Calculated properties

We ran DFT-PBE on TiV₂B₂C in Cmmm and found that its enthalpy of formation is -0.82 eV atom⁻¹.
When lithium tantalum sulfide (LiTaS₂) in R3m is calculated with DFT-r2SCAN, the enthalpy of formation is -1.43 eV atom⁻¹.
When lithium palladium telluride (LiPdTe) in P4/nmm is calculated with r²SCAN+rVV10, the enthalpy of formation is -0.67 eV atom⁻¹.
When iron cobalt arsenide (FeCoAs) in P4/nmm is calculated with DFT-r2SCAN, the enthalpy of formation is -0.06 eV atom⁻¹.
We ran r²SCAN+U+rVV10 on vanadium oxydibromide in C2/c and found that its enthalpy of formation is -1.37 eV atom⁻¹.
When CrSiO₃(OH) in Pm is calculated with DFT-r2SCAN, the enthalpy of formation is -2.27 eV atom⁻¹.
We ran DFT-PBE on vanadium tungsten boride (VWB) in Cmcm and found that its enthalpy of formation is -0.52 eV atom⁻¹.
When gold rhenium chloride (Au₂ReCl₆) in P2₁/m is calculated with r²SCAN+rVV10, the enthalpy of formation is -0.57 eV atom⁻¹.